1. K3PrEr2Se6 (C2/m): r2SCAN+rVV10 heat of formation -2.04 eV per atom
2. C9H11N3O2S (Cc): r2SCAN+rVV10 heat of formation -0.19 eV per atom
3. Ca3Mg3Zn8 (Immm): DFT-r2SCAN heat of formation -0.23 eV per atom
4. LiAg2LaCl6 (R3): r2SCAN+rVV10 heat of formation -1.77 eV per atom